Simulation summary

Task: estimate the PBE result for MgZrOs2C4 [P4mm, no. 99] (+2% biaxial strain in the (110) plane).
Answer: lattice constant a 3.670 Å, lattice constant c 7.442 Å, density 9.020 g/cm³, mean distance to the nearest neighbour 1.790 Å, shortest distance from Mg to its first shell of neighbours 2.163 Å and longest distance from Mg to its first shell of neighbours 2.163 Å

Task: estimate the r2SCAN result for SnSi2Ge3 [Cc, no. 9] (+1.5% biaxial strain in the (001) plane).
Answer: lattice constant a 7.112 Å, lattice constant b 12.34 Å, lattice constant c 6.975 Å, density 4.524 g/cm³, mean distance to the nearest neighbour 2.450 Å and shortest distance from Sn to its first shell of neighbours 2.606 Å

Task: estimate the PBE+D3(BJ) result for Hf2TaS5Se [P3m1, no. 156] (+2% uniaxial strain along [1-100]).
Answer: lattice constant a 3.576 Å, lattice constant c 17.40 Å, density 6.778 g/cm³, mean distance to the nearest neighbour 2.527 Å, shortest distance from Ta to its first shell of neighbours 2.494 Å and longest distance from Ta to its first shell of neighbours 2.633 Å

Task: estimate the PBE+U result for Gd4Ni13B4 [Cmmm, no. 65].
Answer: lattice constant a 12.02 Å, lattice constant b 12.19 Å and lattice constant c 3.909 Å

Task: estimate the PBEsol result for ordered In0.5Ga0.5FeO3 [P-3m1, no. 164] (spins ferromagnetic).
Answer: lattice constant a 3.210 Å, lattice constant c 11.76 Å, density 6.208 g/cm³ and mean distance to the nearest neighbour 1.935 Å

Experiment gives unstrained Pd5InAs (tetragonal, P4/mmm) a = 3.966, c = 6.931 Å.
Task: estimate the PBE result for Pd5InAs [P4/mmm, no. 123] (+1% biaxial strain in the (001) plane).
Answer: lattice constant a 4.092 Å, lattice constant c 7.013 Å, density 10.21 g/cm³, mean distance to the nearest neighbour 2.628 Å, shortest distance from As to its first shell of neighbours 2.528 Å and longest distance from As to its first shell of neighbours 2.528 Å

When unstrained GaSe (hexagonal, c = 23.86 polytype, R3m) is measured, a = 3.74, c = 23.86 Å. When unstrained GaSe (hexagonal, layered) is measured, the density is 5.03 g/cm³.
Task: estimate the PBE+D3(BJ) result for γ-GaSe (+2% biaxial strain in the (0001) plane).
Answer: lattice constant a 3.856 Å, lattice constant c 23.47 Å, density 4.903 g/cm³, mean distance to the nearest neighbour 2.479 Å, shortest distance from Ga to its first shell of neighbours 2.454 Å and longest distance from Ga to its first shell of neighbours 2.504 Å

Task: estimate the LDA result for FeCoC2O6 [R-3, no. 148] (-1.6% biaxial strain in the (0001) plane).
Answer: lattice constant a 4.525 Å, lattice constant c 14.66 Å, density 4.500 g/cm³, mean distance to the nearest neighbour 1.437 Å, shortest distance from O to its first shell of neighbours 1.287 Å and longest distance from O to its first shell of neighbours 1.287 Å

Task: estimate the PBE result for ordered Ge0.25Si0.75 [P3m1, no. 156] (+2.4% biaxial strain in the (0001) plane).
Answer: lattice constant a 3.990 Å, lattice constant c 19.20 Å, density 2.952 g/cm³, mean distance to the nearest neighbour 2.407 Å, shortest distance from Si to its first shell of neighbours 2.387 Å and longest distance from Si to its first shell of neighbours 2.441 Å

Q: What does PBE+U give for Sr4Cr6MoO16 [C2, no. 5]?
A: The lattice constant a is 13.76 Å, the lattice constant b is 10.26 Å, the lattice constant c is 9.749 Å and the β of the conventional cell is 134.8 °.

Q: What does PBE give for Ba3Ti2SnO9 [P4/mmm, no. 123]?
A: The lattice constant a is 4.084 Å, the lattice constant c is 12.21 Å, the density is 6.283 g/cm³, the mean distance to the nearest neighbour is 2.184 Å, the shortest distance from Ti to its first shell of neighbours is 1.978 Å and the longest distance from Ti to its first shell of neighbours is 2.042 Å.

Task: estimate the r2SCAN result for Pb2SnTi3O9 [P-3m1, no. 164].
Answer: lattice constant a 5.556 Å, lattice constant c 6.804 Å, density 7.492 g/cm³ and mean distance to the nearest neighbour 2.122 Å